compound; case; theory; remark; result
a-InGaZnO (In:Ga:Zn = 1:1:4) with one O atom replaced by Cl; at an O site originally bonded to Ga at 1.82 Å, Zn at 1.90 Å, Zn at 1.94 Å; DFT-r2SCAN; "a learned potential made the glass; not checked against measurements; one site in one model"; "ΔE for filling V_O with ½Cl₂ (q = 0 → +1, E_F = E_CBM, negative if favorable) -2.46 eV; ΔE for filling V_O with ½Cl₂ (q = +2 → +1, E_F = E_CBM, negative if favorable) -2.61 eV"
amorphous In-Ga-Zn oxide (In:Ga:Zn = 3:1:2); "Zn atom (bonded to 3 O and 1 H; to 4 O without the defect; 1.92 Å from the defect) at an O vacancy holding two H (charge +2; as one H on metal and a hydroxyl; the missing O was bonded to 1 In, 1 Ga and 2 Zn; nearest metals Zn at 1.7 Å, Ga at 2.0 Å, Zn at 2.1 Å, In at 3.0 Å and Ga at 3.4 Å)"; LAK on r²SCAN geometries; "such values missed their lab check; a learned potential made the glass; includes a lasting rearrangement of the glass"; nuclear quadrupole coupling constant C_Q of ⁶⁷Zn 26.8 MHz
amorphous InGaZnO4; "O atom (bonded to 1 In, 1 Ga and 2 Zn; 3.47 Å from the defect) at an O vacancy (charge 0; the missing O was bonded to 2 In, 1 Ga and 1 Zn; nearest metals In at 2.1 Å, Zn at 2.2 Å, In at 2.3 Å, Ga at 2.4 Å and Zn at 3.3 Å)"; DFT-r2SCAN; "such values missed their lab check; a learned potential made the glass"; "¹⁷O QCC (C_Q) -2.41 MHz; EFG asymmetry parameter η 0.36"
Si vacancy near the interface of HfO2/SiO2 on Si0.75Ge0.25(001) strained to Si; 7.3 Å into the Si0.75Ge0.25 from interface 1, the upper (001) face of Si0.75Ge0.25 against SiO2, at a site bonded to 2 Ge + 2 Si; DFT-HSE06; "one site in one model; a nearby site is lower; a lower state of another sort isn't counted; not converged with the cell's size; this method missed its lab check"; "defect effective U parameter centered on charge state +1 0.32 eV; defect effective U parameter centered on charge state 0 0.37 eV"
isolated surface vacancy on fcc-Rh(331); ideal cut; DFT-PBEsol; not checked against measurements; formation energy relative to the bulk 0.62 eV
a shorted capacitor of polar (Pca21) Hf0.5Zr0.5O2 (001) between W(110) electrodes; 8 cation planes thick, ordered alloy, bcc W strained to fit the film, abrupt single-domain model, polarization counted from cubic fluorite, with Nb in place of all the outermost cations and 1/2 O added for each outermost cation at its top interface, polarized away from the top interface; r²SCAN+rVV10; not checked against measurements; out-of-plane internal field E_int in the film (positive if parallel to the polarization) 1.1 MV/cm
a-Si₃N₄ with 4.3 NH₂/nm² and 4.3 NH/nm²; reaction NH2* + butanal → N=C4H8* + H2O, 1.16 nm² cell; HSE06-D3(BJ)//r²SCAN+rVV10; "not checked against measurements; its edge-sharing tetrahedra may be unusually reactive; one patch of a glass that a learned potential made; the slab has a lower form"; "reaction energy from the separated reactants to the adsorbed products -0.55 eV; reaction energy from the separated reactants to the separated products 0.04 eV; energy cost of desorbing the volatile by-product 0.59 eV"
amorphous Ta₂O₅ film surface with an areal OH density of 4.7/nm²; reaction SiMe3(NMe2) → SiMe3* + NMe2* (SiMe3(NMe2) = (dimethylamino)trimethylsilane), 1.27 nm² cell, gas at 10 Pa; transition-state theory on r²SCAN+rVV10; "this method missed its lab check on sticking probabilities; one patch of a glass that a learned potential made; the product can fall back, so it assumes a further step that takes 1 s; the slab has a lower form; with estimated vibrations"; "lg(r_net / s⁻¹) per site, competing pathways excluded, T = 150 °C 0.1; lg(r_net / s⁻¹) per site, competing pathways excluded, T = 250 °C -2.7; lg(r_net / s⁻¹) per site, competing pathways excluded, T = 350 °C -4.5; lg(r_net / s⁻¹) per site, competing pathways excluded, T = 450 °C -5.9"
Cu (111), bare; "reaction RuO4 → RuO3* + O* at a full inhibitor layer of 2,2,6,6-tetramethyl-3,5-heptanedione (enol) (bound by Hthd → C11H19O2* + ½ H2; 1.3 per nm²), 1.48 nm² cell"; optB88-vdW//r²SCAN+rVV10; "not checked against measurements; from a constrained structure, not a true saddle; the inhibitors move aside, over an unknown barrier"; "TS energy relative to separated reactants -2.66 eV; E_a from the adsorbed state 0.56 eV; shift of the transition-state energy by the inhibitor, inhibited less uninhibited surface, each at its best site -0.76 eV"
electron-impact cracking of MoH₂ gas to MoH⁺ + H + 2e⁻; -; CCSD(T)//ωB97X-D3(BJ); not checked against measurements; thermochemical threshold E_th(0 K) 10.03 eV
attack by H₃PO₄(aq) on the SiON model cluster Si(NHSiH₃)(OSiH₃)(OH)-OSiH₃ with rupture of the Si–O bond; 3 further explicit waters, etchant at 1 mol/L, associative path; ωB97M-V/SMD//B3LYP-D4; this method missed its lab check; "E_el(reactant complex) − E_el(separated reactants) -33.3 kJ mol⁻¹; electronic energy of intermediate 1 (adduct) referenced to the infinitely separated reactants -76.2 kJ mol⁻¹; relative electronic energy of TS2 (2 H transfers, separated reactants as zero) -27.0 kJ mol⁻¹; electronic energy of the second intermediate (adduct) relative to the isolated reactants -28.7 kJ mol⁻¹; relative electronic energy of TS3 (Si-O scission, separated reactants set to zero) -21.5 kJ mol⁻¹; E_elec(PC) rel. to isolated reactants -43.7 kJ mol⁻¹"
gaseous CH2(SiH3)2; name: 1,3-disilapropane; binary-encounter-Bethe (BEB) theory on Hartree-Fock orbitals with an ωB97M-V threshold; not checked against measurements; "total electron impact ionisation cross-section at 100 eV 10.4 Å²; total electron impact ionisation cross-section at 200 eV 7.83 Å²; total electron impact ionisation cross-section at 500 eV 4.39 Å²; total electron impact ionisation cross-section at 1000 eV 2.61 Å²"